distorted cubic TaN(100) without adsorbates, surface Ta atom (bonded to 4 N, and to C of the adsorbate; 0.7 Å below the adsorbate-free surface's top heavy atom; one of 2 alike) beside reacted CF (split into C (on N and Ta) and F (on Ta)), coverage 0.65 per nm² | r2SCAN on r2SCAN+rVV10 geometries (remark: the thin slab distorts; the surface is metastable, as it has a lower form; other products may be lower) | Bader charge on Ta in the ground state 1.75 e | Ta Bader charge (core-hole state, incl. hole charge) 1.21 e
wurtzite aluminum nitride, ruthenium interstitial, charge +2 | DFT (r2SCAN) | smallest eigenvalue of the on-site force-constant matrix of Ru 30.1 eV/Å² | Ru self-force constant in the principal direction of intermediate stiffness 42.9 eV/Å² | Ru self-force constant along the stiffest principal axis 42.9 eV/Å²
disilicon dinitride oxide (#36), scandium-for-silicon substitution, net spin 2 μB at charge +1 and 1 μB at charge 0 | DD-r2SCAN (remark: such values missed their lab check) | vertical transition energy for radiative electron capture, initial charge state +1 6.01 eV | vertical photoionization energy for hole emission from charge state +1 2.04 eV
nitrogen vacancy (V_N) in the vicinity of the HfO₂/GaN(0001) interface, 1.5 Å into the GaN from interface 1, the Ga face, (0001), of GaN against HfO2, at a site bonded to 4 Ga | DFT (r2SCAN) (remark: one site in one model; shallow levels aren't counted; the defect moves or rebonds away from this site; includes a wider rearrangement of the stack) | preferred charge state in the p-type limit (Fermi level at the GaN VBM) 3 e | thermodynamically stable charge state at E_F = E_CBM in GaN 1 e